Calculated properties

formula; space group; functional; result; lab value
Hf₄SbTe; P4/nmm; r²SCAN; "calculated density 12.17 g cm⁻³; signed distance to the hull of all other phases (positive above) 126 meV/atom; atomization energy per atom 5.49 eV/atom; electronic density of states at the Fermi level N(EF) 0.56 per eV per atom"; -
LiBaAl3N4; P-1; r²SCAN; "calculated density 4.30 g cm⁻³; signed distance to the hull of all other phases (positive above) 25 meV/atom; atomization energy per atom 5.02 eV/atom"; -
Ru₂VGe; Fm-3m; r2SCAN+rVV10; "calculated density 10.18 g cm⁻³; signed distance to the hull of all other phases (positive above) -79 meV/atom; atomization energy per atom 6.03 eV/atom; electronic density of states at the Fermi level N(EF) 0.64 per eV per atom"; -
BaTi₂₈Tc₂₆Pd₄; P4/mmm; r²SCAN; "calculated density 8.02 g cm⁻³; signed distance to the hull of all other phases (positive above) 40 meV/atom; atomization energy per atom 5.83 eV/atom; electronic density of states at the Fermi level N(EF) 0.76 per eV per atom"; -
Ag₇MnGaSn₃Te₄Se₈; P1; r2SCAN+rVV10; "calculated density 5.79 g cm⁻³; signed distance to the hull of all other phases (positive above) 64 meV/atom; atomization energy per atom 3.23 eV/atom"; -
CoRuAlSi; Pmma; r²SCAN; "calculated density 7.54 g cm⁻³; signed distance to the hull of all other phases (positive above) 23 meV/atom; atomization energy per atom 5.44 eV/atom; electronic density of states at the Fermi level N(EF) 0.22 per eV per atom"; -
ScSiTe; P-3m1; r²SCAN; "calculated density 4.44 g cm⁻³; signed distance to the hull of all other phases (positive above) 234 meV/atom; atomization energy per atom 4.42 eV/atom; electronic density of states at the Fermi level N(EF) 0.20 per eV per atom"; -
chalcopyrite CuGaTe2; I-42d; r2SCAN+rVV10; "calculated density 6.00 g cm⁻³; signed distance to the hull of all other phases (positive above) -33 meV/atom; atomization energy per atom 3.36 eV/atom"; density = 5.99 g/cm³ (chalcopyrite), cohesive energy = 3.239 eV per atom (heat of atomization)
Cu₃VTe₃Se; R3m; r²SCAN; "calculated density 5.90 g cm⁻³; signed distance to the hull of all other phases (positive above) 2 meV/atom; atomization energy per atom 3.58 eV/atom"; -
Sc₃Mg₁₂Si; P2₁/m; r²SCAN; "calculated density 2.08 g cm⁻³; signed distance to the hull of all other phases (positive above) 52 meV/atom; atomization energy per atom 2.42 eV/atom; electronic density of states at the Fermi level N(EF) 0.54 per eV per atom"; -
Lu₁₅In₄HfN₂₀H; R3m; r²SCAN; "calculated density 11.22 g cm⁻³; atomization energy per atom 5.92 eV/atom; electronic density of states at the Fermi level N(EF) 0.072 per eV per atom"; -
RhSnCl₅; P2₁; r²SCAN; "calculated density 3.17 g cm⁻³; signed distance to the hull of all other phases (positive above) -3 meV/atom; atomization energy per atom 3.17 eV/atom"; -
orthorhombic thallous bromide; -; r2SCAN+rVV10; "calculated density 7.22 g cm⁻³; signed distance to the hull of all other phases (positive above) 9 meV/atom; atomization energy per atom 2.86 eV/atom"; "TlBr (CsCl type, Pm-3m): density = 7.56 g/cm³; TlBr (Pm-3m): cohesive energy = 111.5 kcal/mol (experimental atomization energy per formula unit)"
CsSe₄S₅; P-1; PBEsol; calculated density 3.75 g cm⁻³; -
Ni3CuAl6; P3m1; r²SCAN; "calculated density 4.86 g cm⁻³; signed distance to the hull of all other phases (positive above) -7 meV/atom; atomization energy per atom 4.50 eV/atom; electronic density of states at the Fermi level N(EF) 0.21 per eV per atom"; -
Ga3AlO6; Pna21; r²SCAN; "calculated density 5.61 g cm⁻³; signed distance to the hull of all other phases (positive above) 15 meV/atom; atomization energy per atom 5.29 eV/atom"; -